Simulation summary

Sr2PtSbO6 (C2/m, no. 12) by r2SCAN => NN Sb–O separation 1.94 angstrom, NN Pt–O separation 1.95 angstrom, NN Sr–O separation 2.44 angstrom
Sc2Pd4GaSn (R-3m, no. 166) by r2SCAN => NN Pd–Ga separation 2.66 angstrom, NN Sc–Pd separation 2.70 angstrom, NN Pd–Sn separation 2.83 angstrom
FeIn2TeO8 (Cmmm, no. 65) by r2SCAN+U => NN Fe–O separation 1.83 angstrom, NN Te–O separation 1.90 angstrom, NN In–O separation 2.11 angstrom
NaLiGe2Cl6 (R3) by r2SCAN+rVV10 => NN Ge–Cl separation 2.38 angstrom, NN Li–Cl separation 2.50 angstrom, NN Na–Cl separation 2.67 angstrom
Sc2MgSn (P4/mmm, no. 123) by r2SCAN => NN Sc–Mg separation 3.14 angstrom, NN Sc–Sn separation 3.14 angstrom
Li2MgZnCl6 (R3, no. 146) by r2SCAN => NN Zn–Cl separation 2.42 angstrom, NN Li–Cl separation 2.47 angstrom, NN Mg–Cl separation 2.47 angstrom
Cs2MnICl6 (I4/mmm, no. 139) by r2SCAN+U+rVV10 => NN Mn–Cl separation 2.29 angstrom, NN I–Cl separation 2.53 angstrom, NN Cs–Cl separation 3.87 angstrom
NaAc3Co2O9 (P321, no. 150) by r2SCAN+U => NN Co–O separation 1.81 angstrom, NN Na–O separation 2.14 angstrom, NN Ac–O separation 2.74 angstrom
CsPuMo2O8 (P-3m1, no. 164) by r2SCAN+U => NN Mo–O separation 1.72 angstrom, NN Pu–O separation 2.34 angstrom, NN Cs–O separation 3.25 angstrom
Cs3NaPu2O9 (P-3m1) by r2SCAN => NN Pu–O separation 1.92 angstrom, NN Na–O separation 2.59 angstrom, NN Cs–O separation 3.07 angstrom
Tl5Pb3Cl12 (P-62m, no. 189) by r2SCAN+rVV10 => NN Pb–Cl separation 2.85 angstrom, NN Tl–Cl separation 3.02 angstrom
alpha-ZrF4 by r2SCAN => NN Zr–F separation 2.04 angstrom
SrCa3Si4 (Pmm2, no. 25) by r2SCAN => smallest silicon–silicon separation d_min 2.45 angstrom, NN Ca–Si separation 3.11 angstrom, NN Sr–Si separation 3.16 angstrom
EuAs2O6 (P-31m, no. 162) by r2SCAN => NN As–O separation 1.85 angstrom, NN Eu–O separation 2.49 angstrom
Ca3CuGe3 (C2/m, no. 12) by r2SCAN => NN Cu–Ge separation 2.53 angstrom, smallest germanium–germanium separation d_min 2.55 angstrom, NN Ca–Ge separation 3.02 angstrom
Ti3Pd4P4 (Pm) by r2SCAN => NN Pd–P separation 2.34 angstrom, NN Ti–P separation 2.46 angstrom
CaPb2O2Cl2 (C2/m, no. 12) by r2SCAN+rVV10 => NN Ca–O separation 2.26 angstrom, NN Pb–O separation 2.28 angstrom, NN Ca–Cl separation 2.73 angstrom
Hf4Ta2Ga3C3 (C2/c, no. 15) by r2SCAN => NN Ta–C separation 2.16 angstrom, NN Hf–C separation 2.26 angstrom, NN Ta–Ga separation 2.82 angstrom
Tb2OsB6 (Pbam, no. 55) by r2SCAN => smallest boron–boron separation d_min 1.72 angstrom, NN Os–B separation 2.35 angstrom, NN Tb–B separation 2.61 angstrom
C4H18Cl2CuN10O2 (P-1) by r2SCAN+rVV10 => NN O–H separation 0.97 angstrom, NN N–H separation 1.01 angstrom, NN C–N separation 1.30 angstrom, NN Cu–N separation 1.94 angstrom, NN H–Cl separation 2.12 angstrom
LiCaBi (Pnma, no. 62) by r2SCAN+rVV10 => NN Li–Bi separation 2.83 angstrom, NN Ca–Bi separation 3.24 angstrom
C8H8N18O8 (P-1, no. 2) by r2SCAN+rVV10 => NN H–N separation 1.01 angstrom, NN O–N separation 1.22 angstrom, NN C–N separation 1.31 angstrom
MgZrAg2 (Fm-3m, no. 225) by r2SCAN => NN Mg–Ag separation 2.91 angstrom, NN Zr–Ag separation 2.91 angstrom
C18H18N2S2 (Cc, no. 9) by r2SCAN+rVV10 => NN H–N separation 1.01 angstrom, NN C–H separation 1.08 angstrom, NN C–N separation 1.33 angstrom, smallest carbon–carbon separation d_min 1.38 angstrom, NN C–S separation 1.67 angstrom
Ba2SbAt (R-3m, no. 166) by r2SCAN+rVV10 => NN Ba–Sb separation 3.43 angstrom, NN Ba–At separation 3.78 angstrom
Cs2Ca2NpS6 (C2/m, no. 12) by r2SCAN+rVV10 => NN Np–S separation 2.56 angstrom, NN Ca–S separation 2.82 angstrom, NN Cs–S separation 3.45 angstrom
La2NiRh4As3 (P-4m2) by r2SCAN => NN Rh–As separation 2.43 angstrom, NN Ni–Rh separation 2.45 angstrom, NN La–Ni separation 3.22 angstrom
Y6AsP5 (C2/m) by r2SCAN => NN Y–P separation 2.82 angstrom, NN Y–As separation 2.88 angstrom
Tl2ReI2Br4 (C2/m, no. 12) by r2SCAN+rVV10 => NN Re–Br separation 2.51 angstrom, NN Re–I separation 2.73 angstrom, NN Tl–Br separation 3.45 angstrom
ZrTaAl4 (F-43m) by r2SCAN => smallest aluminum–aluminum separation d_min 2.59 angstrom, NN Ta–Al separation 3.04 angstrom, NN Zr–Al separation 3.05 angstrom
Au(HF2)F4 (C2, no. 5) by r2SCAN+rVV10 => NN H–F separation 1.15 angstrom, NN Au–F separation 1.87 angstrom
Tl3NpTe4 (Cmmm, no. 65) by r2SCAN+rVV10 => NN Np–Te separation 3.08 angstrom, NN Tl–Te separation 3.22 angstrom